Simulation summary

Mo2VB4 in Immm, H(i) defect by r2SCAN meta-GGA -> binding energy Eb of one inserted H atom -1.35 eV, relaxation volume of one H interstitial 2.9 Å^3, total magnetic moment of the cell with one extra H atom relative to the pristine cell 0.01 μB
Bi3GeVMoO12 in P2_1/m by r2SCAN meta-GGA -> D_calc 6.15 g/cm³, energy relative to competing phases 39 meV per atom, crystal binding energy relative to isolated atoms 4.90 eV atom⁻¹
NbTaO4F2 in Pmmn by r2SCAN+rVV10 -> D_calc 5.24 g/cm³, crystal binding energy relative to isolated atoms 6.71 eV atom⁻¹
TiZr2Cr2O12 in C2/c by r2SCAN meta-GGA -> atomic volume 18 A^3/atom
ZnGeP2 (zinc germanium phosphide) in Pna2_1, neutral V(Zn) defect by r2SCAN meta-GGA -> net moment change per monovacancy (ΔM_vac) 0.50 μB
NaCl-type magnesium telluride by HSE06 hybrid DFT -> total magnetic moment per atom 0.0 μ_B/atom
apatite-type barium chlorovanadate by r2SCAN+U -> G-modulus 29 GPa, Young's modulus (Y) 76 GPa
BiCu2SbS4 in Pmn21 by r2SCAN+D4 -> ΔHf -0.3 eV atom⁻¹
Ge3I4Br2 in P-3m1 by r2SCAN+rVV10 -> atomic volume 34 A^3/atom
Hf3InS6 in P-31m by the RPA on the rivals' mixture (on r2SCAN's orbitals) -> energy relative to the competing phase assemblage in the random-phase approximation 50 meV per atom
PdSr2O3 in Immm by an optimally tuned hybrid with spin-orbit coupling -> calculated electronic band gap 2.4 eV
AgTaO3 in R-3c by r2SCAN meta-GGA -> G-modulus 74 GPa, Young's modulus (Y) 196 GPa
TaCa2N3 in C2/c by r2SCAN meta-GGA -> G-modulus 45 GPa, Young's modulus (Y) 114 GPa
SrRb4Cl6 in R-3c by r2SCAN+rVV10 -> total magnetic moment per atom 0.0 μ_B/atom
Rh2InPb3 in Fmm2 by r2SCAN meta-GGA -> atomic volume 21 A^3/atom
layered α-lithium aluminate, (10-14) facet by r2SCAN meta-GGA -> ionisation energy 6.2 eV
NaAlO2 (sodium aluminate) in Pna2_1, (110) facet by r2SCAN meta-GGA -> ionisation energy 4.0 eV
LaSI in Pbca by HSE06 hybrid DFT -> calculated electronic band gap 3.2 eV
Heusler Ru2TaGa in Fm-3m by r2SCANh -> calculated smallest direct gap 0.69 eV, D_calc 13.03 g/cm³, energy relative to competing phases -199 meV per atom
V4SrBaN8 in P-31m by r2SCAN meta-GGA -> atomic volume 15 A^3/atom
Hf3SnO8 in P-1 by r2SCAN meta-GGA -> total magnetic moment per atom 0.0 μ_B/atom
Sr2CdF6 in I4/mmm by HSE06 hybrid DFT -> calculated electronic band gap 6.5 eV
Ta4Zr4N11 in C2/m by r2SCAN meta-GGA -> ΔHf -1.5 eV atom⁻¹
RbBa2Ca2H9 in R-3m by r2SCAN+rVV10 -> atomic volume 16 A^3/atom
MnCs2Se2 in P4_2/m by HSE06 hybrid DFT -> calculated electronic band gap 2.6 eV
SnCdCu2Se2S2 in C2 by HSE06 hybrid DFT -> calculated smallest direct gap 0.95 eV, calculated E_gap with SO coupling 0.92 eV, D_calc 5.21 g/cm³, energy relative to competing phases 3 meV per atom
VTiCN in P4/nmm by r2SCAN meta-GGA -> G-modulus 206 GPa, Young's modulus (Y) 498 GPa
Ca4SnSe2S3 in Cmcm by r2SCAN meta-GGA -> atomic volume 25 A^3/atom
La3NTe in Pnma by r2SCAN+rVV10 -> bulk modulus 67 GPa
GaMg2SbO6 in R3 by HSE06 hybrid DFT -> ΔHf -2.2 eV atom⁻¹
RuCa6O8 in Fm-3m by r2SCAN meta-GGA -> largest atom-resolved magnetic moment 1.18 μB, magnetisation μ0M 0.00 T
Y2Zr4C3N3 in P-3m1 by r2SCAN meta-GGA -> bulk modulus 214 GPa